First-principles data

When Bi4Ge3O12 [No. 139] is calculated with r2SCAN+D3(BJ), the hole effective mass (harmonic mean over directions) is 1.260 mₑ.
We ran PBEsol on CaTeO4 [I41/a] (remark: doubtful) and found that its hole effective mass (harmonic mean over directions) is 1.914 mₑ.
We ran PBEsol on PbBeSSe [No. 8] and found that its hole effective mass (harmonic mean over directions) is 0.565 mₑ.
When ZrO2 [P42/nmc] is calculated with TASK (remark: doubtful), the hole effective mass (harmonic mean over directions) is 1.554 mₑ.
When CO [No. 62] (at 0.5 GPa) is calculated with BEEF-vdW (remark: doubtful), the hole effective mass (harmonic mean over directions) is 5.711 mₑ.
When PdTeBr [No. 12] is calculated with r2SCAN+rVV10 (remark: doubtful), the hole effective mass (harmonic mean over directions) is 1.258 mₑ.
When C18H8N4S2 [No. 12] is calculated with rVV10 (remark: doubtful), the hole effective mass (harmonic mean over directions) is 2.065 mₑ.
We ran HSE12 on beta-oxygen (O) and found that its hole effective mass (harmonic mean over directions) is 4.080 mₑ and its maximum local spin moment is 0.660 μ_B.
We ran PBEsol on SnZn3S2Se2 [Cmm2] (remark: doubtful: the gap is so narrow that the bands may be inverted) and found that its hole effective mass (harmonic mean over directions) is 0.628 mₑ.
When Sr2UP2O10 [No. 12] is calculated with PBEsol, the hole effective mass (harmonic mean over directions) is 2.901 mₑ.
We ran GLLB-SC on GeH3Cl [No. 36] (at 2 GPa) (remark: doubtful) and found that its hole effective mass (harmonic mean over directions) is 1.258 mₑ.
We ran PBEsol on Cs2SnCl2At2 [No. 139] (at 2 GPa) and found that its hole effective mass (harmonic mean over directions) is 0.178 mₑ.
We ran r2SCAN+D3(BJ) on HfSn2SSe5 [No. 156] (remark: doubtful: two programs disagree under rev-vdW-DF2) and found that its hole effective mass (harmonic mean over directions) is 0.560 mₑ.
When zinc-blende InP (+2.25% shear strain between [001] and [110]) is calculated with r2SCAN, the hole effective mass (harmonic mean over directions) is 0.175 mₑ, the elastic strain energy is 1.886 meV atom⁻¹ and the σ_shear is 1.044 GPa. In experiments on unstrained InP (F-43m), the hole mass is 0.6 m_e (298 K, density-of-states).
When LiAcFeH6 [No. 156] is calculated with r2SCAN (remark: doubtful), the hole effective mass (harmonic mean over directions) is 7.098 mₑ.
We ran BEEF-vdW on Cs2KCrBrCl5 [No. 107] (remark: doubtful) and found that its hole effective mass (harmonic mean over directions) is 6.288 mₑ.
When Ag2Al2S3Te [No. 5] (+1.6% uniaxial strain along [001], other dimensions held) is calculated with HSE06 (remark: doubtful), the hole effective mass (harmonic mean over directions) is 1.230 mₑ.
When KPbF3 [Pm-3m] is calculated with TPSS, the hole effective mass (harmonic mean over directions) is 0.351 mₑ, the G_VRH is 14.77 GPa, the Young's modulus (Voigt–Reuss–Hill average) is 39.61 GPa, the elastic stiffness constant C11 is 91.99 GPa and the elastic stiffness constant C12 is 16.34 GPa.
When Al5PBi2Sb2 [No. 119] is calculated with r2SCAN, the hole effective mass (harmonic mean over directions) is 0.154 mₑ.
When SrAl2PbO6 [No. 155] is calculated with r2SCAN (remark: doubtful: the gap is so narrow that the bands may be inverted), the hole effective mass (harmonic mean over directions) is 1.804 mₑ.
When SrB2PbS6 [R-3] is calculated with BEEF-vdW (remark: doubtful: the gap is so narrow that the bands may be inverted), the hole effective mass (harmonic mean over directions) is 0.643 mₑ.
We ran HSE06+D3 on CH3F [No. 14] (remark: doubtful) and found that its hole effective mass (harmonic mean over directions) is 2.895 mₑ.
When Cs2GeClBr3 [No. 71] (-1% biaxial strain in the (001) plane) is calculated with vdW-DF-C09, the hole effective mass (harmonic mean over directions) is 0.192 mₑ.
When LiCa2AgCl6 [No. 146] (at 1 GPa) is calculated with N12 (remark: doubtful), the hole effective mass (harmonic mean over directions) is 3.558 mₑ.
We ran PBEsol on BaCrO4 [No. 88] (-1% uniaxial strain along [100]) (remark: doubtful) and found that its hole effective mass (harmonic mean over directions) is 2.332 mₑ.
When Zn2Al2N2SO [Pm] (on the lattice of Zn2Ga2N2SO) is calculated with r2SCAN, the hole effective mass (harmonic mean over directions) is 0.576 mₑ.
We ran r2SCAN+rVV10 on Be2BO3H [R-3c] (-1.5% biaxial strain in the (0001) plane) and found that its hole effective mass (harmonic mean over directions) is 1.447 mₑ, its elastic strain energy is 6.114 meV atom⁻¹ and its average in-plane stress (tensile positive) is -6.660 GPa.
We ran PBEsol on calcite-type InBO3 [No. 167] and found that its hole effective mass (harmonic mean over directions) is 1.538 mₑ.
We ran TM on Li3SbO4 [No. 139] and found that its hole effective mass (harmonic mean over directions) is 1.238 mₑ.
When LiH3O2 [No. 12] (+1.5% biaxial strain in the (001) plane) is calculated with rev-vdW-DF2 (remark: doubtful), the hole effective mass (harmonic mean over directions) is 3.490 mₑ.
We ran vdW-DF-cx on LuInCl6 [No. 12] (remark: doubtful) and found that its hole effective mass (harmonic mean over directions) is 2.005 mₑ.
When Mg2CdZnTe4 [No. 8] (-1.5% uniaxial strain along [001]) is calculated with r2SCAN, the hole effective mass (harmonic mean over directions) is 0.445 mₑ, the elastic strain energy is 1.044 meV atom⁻¹ and the σ (uniaxial, tension positive) is -0.644 GPa.